Simulation summary

| formula | system | method | d(O_ads–Rh_surf), shortest [angstrom] | adsorbate O–H bond length [angstrom] |
|---|---|---|---|---|
| OH adsorbed on Rh(111) with an Cl precoverage of 7.0 nm⁻² | cell cross-section 1.01 nm^2 | rev-vdW-DF2 | 2.07 | 1.00 |